Simulation summary

When the reaction Ru(EtCp)2 → C14H17Ru* + H* (by C-H scission; Ru(EtCp)2 = bis(ethylcyclopentadienyl)ruthenium) at a full inhibitor layer of FC6H4NH2 (bound by FC6H4NH2 → C6H5NF* + ½ H2; 2.5 per nm²) on clean (0001) surface of ruthenium (supercell area 1.57 nm², p_gas = 10 Pa) is calculated with transition-state theory on optB88-vdW//r²SCAN+rVV10 (remark: not checked against measurements; with estimated vibrations), the Arrhenius parameter Ea for the rate constant from the adsorbed state at 250 °C is 1.10 eV, the base-10 logarithm of the unimolecular rate constant from the adsorbed state in s⁻¹ at 250 °C is 2.2, the log10 kr (reverse reaction, kr in s⁻¹) at 250 °C is 6.5 and the log10 of the reactive sticking coefficient at 250 °C is -7.4.

We ran transition-state theory on r²SCAN+rVV10 on the reaction Ru(tmm)(CO)3 → Ru(tmm)(CO)2* + CO* (Ru(tmm)(CO)3 = tricarbonyl(trimethylenemethane)ruthenium) at a full inhibitor layer of (dimethylamino)trimethylsilane (bound by SiMe3(NMe2) → SiC3H9* + C2H6N*; 1.1 per nm²), less one molecule per cell, on Mo(110) + (2×1)-O(3-fold hollow) at θ = 1/2 (supercell area 1.82 nm², p_gas = 10 Pa) (remark: not checked against measurements; with estimated vibrations) and found that its log10 of the first-order pre-exponential factor for reaction of the adsorbed species in s⁻¹ at 250 °C is 12.4, its base-10 logarithm of the unimolecular rate constant from the adsorbed state in s⁻¹ at 250 °C is 13.0, its log10 kr (reverse reaction, kr in s⁻¹) at 250 °C is 10.2 and its base-10 logarithm of the per-site forward rate in s⁻¹ at 250 °C, assuming no reverse reaction is 4.2.

When the reaction [C2H5S]* + MoCl5 → Cl* + [C2H5S]MoCl4* at a full inhibitor layer of diethyl sulfide (bound by Et2S → C2H5S* + C2H5*; 2.2 per nm²) on bare TiN(100) surface (supercell area 1.78 nm², p_gas = 10 Pa) is calculated with transition-state theory on r²SCAN+rVV10 (remark: not checked against measurements; from a constrained structure, not a true saddle; in the adsorbed product the ligand only bridges to the surface; no saddle was found; other bonds change too; the product can fall back, so it assumes a further step that takes 1 s; the separated products may be too high; with estimated vibrations), the log10 of the net rate per site in s⁻¹ at 250 °C, for this reaction in the absence of competing ones is -1.7, the log10 of the net rate per site in s⁻¹ at 400 °C, for this reaction in the absence of competing ones is -1.3 and the log10 of the net rate per site in s⁻¹ at 550 °C, for this reaction in the absence of competing ones is -1.1.

When the reaction [C5H4N]H* + Hf(NMe2)4 → [C5H4N]Hf(NMe2)3* + HNMe2 (Hf(NMe2)4 = tetrakis(dimethylamido)hafnium) at a full inhibitor layer of pyridine (bound by pyridine → C5H4N* + H*; 2.0 per nm²) on amorphous MoO3 with 4.1 OH per nm² (a model of molybdenum's native oxide) (1.46 nm² cell) is calculated with HSE06-D3(BJ)//r²SCAN+rVV10 (remark: not checked against measurements; a structure isn't fully relaxed; its electronic state is in doubt; one patch of a glass that a learned potential made), the reaction energy from the separated reactants to the adsorbed products is -1.68 eV and the net reaction energy with reactants and products at infinite separation is -1.21 eV.

We ran transition-state theory on HSE06-D3(BJ)//r²SCAN+rVV10 on MoO2Cl2 adsorbed on a full inhibitor layer of butanethiol (bound by BuSH + OH* → C4H9S* + H2O; 5.8 per nm²) on hydroxylated hexagonal La₂O₃(0001) (10.0 OH/nm²) (supercell area 1.20 nm², p_gas = 10 Pa) (remark: not checked against measurements; the slab has a lower form; the surface has many forms, and lower ones may exist; with estimated vibrations) and found that its lg θeq for molecular adsorption at 400 °C, with no reactions considered is -10.8.

We ran transition-state theory on r²SCAN+rVV10 on the reaction SiMe3(NHSiMe3) → SiMe3* + NHSiMe3* (with one of the surface's OH pulled off it and onto the Si, so that the unit has no bond to the surface; SiMe3(NHSiMe3) = hexamethyldisilazane) on amorphous HfO₂ with 6.7×10¹⁴ OH/cm² (supercell area 1.19 nm², p_gas = 10 Pa) (remark: this method missed its lab check on sticking probabilities; a product has no bond to the surface, and might desorb; one patch of a glass that a learned potential made; the product can fall back, so it assumes a further step that takes 1 s; with estimated vibrations) and found that its log10 of the net rate per site in s⁻¹ at 150 °C, for this reaction in the absence of competing ones is -6.8, its log10 of the net rate per site in s⁻¹ at 250 °C, for this reaction in the absence of competing ones is -8.6, its log10 of the net rate per site in s⁻¹ at 350 °C, for this reaction in the absence of competing ones is -9.9 and its log10 of the net rate per site in s⁻¹ at 450 °C, for this reaction in the absence of competing ones is -10.8.

When the reaction HfCl4 → HfCl3* + Cl* at a full inhibitor layer of ethanol (bound by EtOH → C2H5O* + ½ H2; 7.8 per nm²) on bare cubic TaN(100), distorted (1.54 nm² cell) is calculated with r²SCAN+rVV10 (remark: not checked against measurements; from a constrained structure, not a true saddle; its electronic state is in doubt; the ideal slab's distortion is peculiar to this cell), the TS energy relative to separated reactants is 3.14 eV and the Ea from the adsorbed state is 3.52 eV.

We ran r²SCAN+rVV10 on the reaction HfCpCl3 → Hf(C5H5)Cl2* + Cl* (HfCpCl3 = trichloro(cyclopentadienyl)hafnium) at a full inhibitor layer of acetic acid (bound by AcOH → C2H3O2* + ½ H2; 6.7 per nm²) on clean (111) surface of copper (cell footprint 1.48 nm²) (remark: an unconfirmed saddle; the inhibitors move aside, over an unknown barrier) and found that its reacting Hf···Cl separation at the transition state is 3.17 Å, its reacting Hf···Cu separation at the transition state is 3.54 Å and its reacting Cl···Cu separation at the transition state is 2.89 Å.

When the reaction Mo(PhEt)(PhEt·H)* + H2 → MoH(PhEt)(PhEt·H)* + H* (with that H on an atom that held the fragment) on amorphous Ta2O5 with 4.7 OH per nm², carrying the product of O-H* + Mo(PhEt)2 → O-Mo(PhEt)(PhEt·H)* (1.27 nm² cell) is calculated with optB88-vdW//r²SCAN+rVV10 (remark: not checked against measurements; a higher saddle may lie on the way; a lower path may exist; includes a rearrangement of the surface; one patch of a glass that a learned potential made; the adsorbed and transition states count from slightly different forms of the surface; the precursor's own reaction is doubtful; the reference surface isn't in its lowest form; the slab has a lower form; the surface rearranged as it relaxed), the Ea from the adsorbed state is 1.49 eV.

When the reaction N-H* + MoOCl4 → N-MoCl4(OH)* on (101) surface of α-cristobalite SiO₂ at a coverage of 4.9 NH₂ nm⁻² (cell footprint 1.63 nm²) is calculated with r²SCAN+rVV10 (remark: other bonds change too; the saddle may be that of another motion; the slab has a lower form; the surface is metastable, as it has a lower form), the dTS(H–O) of the bond formed in the reaction is 0.97 Å, the dTS(Mo–N) of the bond formed in the reaction is 1.93 Å, the dTS(N–H) of the bond cleaved in the reaction is 2.68 Å and the lower bound on the magnitude of the imaginary vibrational frequency at the transition state is 156 cm-1.

We ran transition-state theory on rev-vdW-DF2//r²SCAN+rVV10 on HfCl4 adsorbed on a full inhibitor layer of imidazole (bound by imidazole → C3H3N2* + ½ H2; 6.1 per nm²), less one molecule per cell, on clean (110) surface of tungsten (cell footprint 1.48 nm²) (remark: not checked against measurements; the inhibitors move aside, over an unknown barrier; with estimated vibrations) and found that its Arrhenius activation energy Ea,des for desorption of the intact molecule, T = 250 °C is 1.05 eV, its log10(k_des/s⁻¹) for molecular desorption at 150 °C is 5.8, its log10(k_des/s⁻¹) for molecular desorption at 250 °C is 8.2 and its log10(k_des/s⁻¹) for molecular desorption at 350 °C is 9.8.

When the reaction Hf(NMe2)4 → C8H23HfN4* + H* (by C-H scission; Hf(NMe2)4 = tetrakis(dimethylamido)hafnium) at a full inhibitor layer of butanethiol (bound by BuSH → C4H9S* + ½ H2; 7.0 per nm²) on clean (111) surface of rhodium (supercell area 0.99 nm², p_gas = 10 Pa) is calculated with transition-state theory on optB88-vdW//r²SCAN+rVV10 (remark: not checked against measurements; a surface atom is drawn up, over an unknown barrier; from a constrained structure, not a true saddle; its electronic state is in doubt; r2SCAN+rVV10's magnetism here may be an artefact; the final products' energy is unknown; with estimated vibrations), the log10 of the net rate per site in s⁻¹ at 150 °C, for this reaction in the absence of competing ones is -86.0, the log10 of the net rate per site in s⁻¹ at 250 °C, for this reaction in the absence of competing ones is -70.9 and the log10 of the net rate per site in s⁻¹ at 350 °C, for this reaction in the absence of competing ones is -60.6.

When the reaction Ru(EtCp)2 → C14H17Ru* + H* (by C-H scission, with the H going to the surface's N; Ru(EtCp)2 = bis(ethylcyclopentadienyl)ruthenium) on bare tetragonal W₂N(001), β-Mo₂N-type (cell footprint 1.46 nm²) is calculated with RPBE//r²SCAN+rVV10 (remark: r2SCAN+rVV10 missed its lab check on barriers; crowded by its periodic images; its electronic state is in doubt; the adsorbed molecule has a nearly broken bond; the slab has a lower form), the Ea from the adsorbed state is 2.02 eV.

When the reaction MoO2Cl2 → MoOCl2* + O* at a full inhibitor layer of butanethiol (bound by BuSH → C4H9S* + H*; 4.4 per nm²), less one molecule per cell, on clean NiSi(010) (Pnma setting, b the shortest axis) (cell footprint 1.13 nm²) is calculated with r²SCAN+rVV10 (remark: not checked against measurements; from a constrained structure, not a true saddle; the reference layer relaxed to a lower form; the slab has a lower form; the top may be a constrained point on the way into the layer), the TS energy relative to separated reactants is -0.41 eV and the shift of the transition-state energy by the inhibitor, inhibited less uninhibited surface, each at its best site is 2.04 eV.

When MoCl5 adsorbed on a full inhibitor layer of trimethoxy(propyl)silane (bound by Si(nPr)(OMe)3 + H* → SiC5H13O2* + CH4O; 2.3 per nm²), less one molecule per cell, on m-ZrO₂(1̄11) hydroxylated with 4.5 bridging OH nm⁻² (supercell area 1.33 nm², p_gas = 10 Pa) is calculated with transition-state theory on HSE06-D3(BJ)//r²SCAN+rVV10 (remark: not checked against measurements; with estimated vibrations), the lg θeq for molecular adsorption at 400 °C, with no reactions considered is -0.6.

We ran r²SCAN+rVV10 on the reaction C4H10O3P* + H* → BuPO3H2 at a full inhibitor layer of butylphosphonic acid (bound by BuPO3H2 + OH* → PC4H10O3* + H2O; 1.4 per nm²) on amorphous WO3 with 4.1 OH per nm² (a model of tungsten's native oxide) (1.46 nm² cell) (remark: one patch of a glass that a learned potential made; the reference surface relaxed to a lower form) and found that its dTS(H–O) of the bond formed in the reaction is 1.14 Å, its dTS(O–H) of the bond cleaved in the reaction is 1.27 Å, its dTS(O–W) of the bond cleaved in the reaction is 1.97 Å, its lower bound on the magnitude of the imaginary vibrational frequency at the transition state is 282 cm-1 and its ZPE correction to Ea is -0.10 eV.